compound & space group & method & lowest optical phonon at the zone centre (negative if imaginary) [cm⁻¹] & mean electronic relative permittivity & long-wavelength refractive index (mean over directions) \\
\hline
CdZn$_4$SSe$_4$ & Imm2, orthorhombic & r2SCAN+D3(BJ) & 42.81 & 6.232 & 2.496 \\